V2CSn MAX phase (space group P63/mmc) | r²SCAN | near-Fermi-level density of states (DOS, window half-width ≈ 0.2 eV): 0.677 states/eV per atom
Mg₅OTe₄ (space group I-4m2, No. 119) | r²SCAN | ρ: 3.971 g/cm³ | average nearest-neighbor distance: 2.584 Å | lattice constant a: 4.316 Å | unit cell dimension c: 29.09 Å | average of the 4 shortest interatomic distances from the O site: 2.169 Å
Co₂RuV (space group P4/mmm, No. 123) | PBEsol | average volume per atom: 11 Å^3/atom
KAgNaIrH6 (space group F-43m) | r2SCAN+D3(BJ) | electron effective mass: 0.54 m₀